When RuIr$_2$Co$_2$ (P$\bar{3}$m1) (spins parallel) is calculated with PBEsol+SOC, the largest single-site spin moment (m$_{max}$) is 1.613 μ_B and the maximum absolute site-resolved orbital moment m$_{orb}$ is 0.086 μ_B.